initially bare α-Al2O3(1-102) with 8.2 × 10¹⁴ O atoms/cm² each replaced by 2 F, removal of one surface atom as AlF3(g), surface area of 1.22 nm² per cell
functional: HSE06//r2SCAN+rVV10
remark: not checked against measurements; a rebuilt layer, which a real surface needn't reach; an upper bound
ΔE_removal at the most favorable site found, with any ligands drawn from the surface: 3.20 eV

initially bare α-quartz SiO2(0001), closed by siloxane bridges, after replacing 7.0 O per nm² by 2 Cl each, removal of one surface atom as SiCl4(g), 1.44 nm² cell
functional: HSE06//r2SCAN+rVV10
remark: not checked against measurements; a rebuilt layer, which a real surface needn't reach; an upper bound
ΔE_removal at the most favorable site found, with any ligands drawn from the surface: -0.67 eV

clean p(2×2)-reconstructed Si(100) surface with asymmetric (buckled) dimers after uptake of 6.8 S atoms/nm², removal of one surface atom as Si(g), surface area of 1.18 nm² per cell
functional: rev-vdW-DF2//r2SCAN+rVV10
remark: not checked against measurements; a rebuilt layer, which a real surface needn't reach; an upper bound
ΔE_removal at the most favorable site found, with any ligands drawn from the surface: 5.62 eV

H-terminated Ge(110) (one H per top Ge atom) with 6.6 H per nm² replaced by Br, removal of one surface atom as GeBr(g), surface area of 1.36 nm² per cell
functional: rev-vdW-DF2//r2SCAN+rVV10
remark: not checked against measurements; an upper bound
ΔE_removal at the most favorable site found, with any ligands drawn from the surface: 3.21 eV